Simulation summary

With r²SCAN+rVV10, we obtain for Pt4NiAl4Co intermetallic in Amm2 (remark: doubtful: the cell and its end members may not have kept one structure) an energy relative to the composition-weighted average of Pt4NiAl5 and Pt4NiCo5 in their Cmmm forms of -36.34 meV per atom.
Calculations on the (001) face of Ti2NbIn intermetallic in Cmcm (9.4 Å film) with r²SCAN yield an E_vac − EF of 4.35 eV.
Calculations on the (001) face of Fe3Pt2 intermetallic in I4/mmm (9.2 Å film) with r²SCAN yield an average distance from each atom to its closest neighbor of 2.657 Å, a separation of the film's two opposite outermost atomic planes of 7.258 Å and a min. internuclear distance of 2.649 Å.
Calculations on a neutral Bi-on-Fe antisite defect in barium iron bismuth oxide (Ba3Fe2BiO9) in P-3m1 (30-atom cell, from the pure elements) with r²SCAN+rVV10 (remark: doubtful: it includes the strain energy of another functional's geometry) yield an energy of formation of 1.34 eV.
Calculations on the (100) surface of SmRhO3 in Pnma (11.4 Å film) with PBEsol yield a highest spin moment of any atom of 5.016 Bohr magnetons.
With PBEsol, we obtain for Au-site Ag in Y5Ru2Au intermetallic in Fmmm (1 in 4) a N(E) within ~0.4 eV of EF of 0.802 states/eV per atom.
With TM, we obtain for a neutral Sb-on-As antisite (site 1 of 2) in In3PAsSb in Pmm2 (24-atom cell, from the pure elements) an energy of formation of 0.39 eV.
Calculations on Sn-site Sb (site 1 of 3) in TiFe6Sn6 intermetallic in P6/mmm (1 in 18) with PBEsol (remark: not the ground state) yield a N(E) within ~0.4 eV of EF of 0.862 states/eV per atom, a spin polarisation near the Fermi level of -26.90 %, a total spin moment ms of the cell of 38.86 Bohr magnetons and a highest spin moment of any atom of 2.152 Bohr magnetons.
With HSE06, we obtain for the (11-20) face of RuCo3 intermetallic in P-6m2 (7.7 Å film) a magnetic moment per atom of 1.79 Bohr magnetons per atom.
With MACE-MPA-0 (machine-learned potential), we obtain for zirconium ruthenium silicide (ZrRu2Si2) in I4/mmm an E_form of -0.78 eV atom⁻¹.
Calculations on hafnium molybdenum tin selenide (HfMoSn2Se8) in C2/m with HSE06 (remark: not the ground state; doubtful: it includes the strain energy of another functional's geometry) yield an E_form of -0.63 eV atom⁻¹.
Calculations on the (10-10) face of titanium iron phosphide (TiFeP) in P-62m (5.1 Å film) with optB86b-vdW+SOC (remark: doubtful: it includes the strain energy of another functional's geometry) yield a surface energy σ of 2.90 J/m².
With rev-vdW-DF2, we obtain for the (110) face of Ca4Mg intermetallic in I4/m (6.8 Å film) (remark: doubtful: it includes the strain energy of another functional's geometry) a surface energy σ of 0.56 J/m².
With HSE06+D3, we obtain for an ultrathin sheet of NbTeSeI2 in C2/m (1 layer) an electron affinity of 3.47 eV.
With LDA, we obtain for the (110) face of YScAg4 intermetallic in P4/mmm (10.1 Å film) a N(E) within ~0.2 eV of EF of 0.621 states/eV per atom.
Calculations on Zr12N15Br in R3 with HSE06 yield a calculated largest gap near EF of 1.975 eV and a calculated electronic gap between occupied and empty levels of 0.000 eV.
Calculations on a slab cut parallel to the (001) plane of VFe2Pt2 intermetallic (about 8 Å thick ({110} on the underlying tetragonal axes)) with mBEEF (remark: doubtful) yield an E_vac − EF of 4.82 eV.
Calculations on a neutral Y monovacancy in YCo3Cu2 intermetallic in P6/mmm (36-atom cell) with HSE06 yield a N(E) within ~0.4 eV of EF of 0.357 states/eV per atom, a spin polarisation near the Fermi level of -12.51 %, a total spin moment ms of the cell of 28.17 Bohr magnetons and a highest spin moment of any atom of 1.960 Bohr magnetons.
Calculations on Hf-site Zr in hafnium tantalum boride (HfTaB4) in P6/mmm (1 in 4) with r²SCAN yield a lattice constant a of 3.116 Å, a c-axis length of 6.786 Å, a mean distance between the dopant and its 12 nearest neighbours of 2.509 Å and an atomic volume change ΔΩ/Ω0 of 0.485 %.
Calculations on P-site Te (next to 2 P and 2 W) in tungsten phosphide (WP4) in C2/c (1 in 24) with HSE06 (remark: doubtful: it includes the strain energy of another functional's geometry) yield an energy of substitution of 2.62 eV.
With HSE06, we obtain for F substituting for O (next to 4 Mg and 2 Ni) in MgNiO2 in Pmmm (1 in 24) (remark: doubtful) a calculated largest gap near EF of 0.704 eV.
With SOGGA, we obtain for C substituting for N (site 3 of 4) in Sc5Al3N8 in R-3m (4.17% C) (remark: doubtful: the moment doesn't fit the electron count, so bands are partly filled on this k-mesh) a total spin moment ms of the cell of 0.506 Bohr magnetons and a highest spin moment of any atom of 0.113 Bohr magnetons.
With PBEsol+DMFT, we obtain for silver manganese bromide (AgMnBr3) in C2/m a largest long-lived d-shell local moment in the paramagnetic state of 4.860 Bohr magnetons and a highest instantaneous on-site magnetic moment of the d electrons of 4.874 Bohr magnetons.
With r²SCAN, we obtain for the (100) face of SrTaIr intermetallic in P4/nmm (9.0 Å film) an E_vac − EF of 3.26 eV.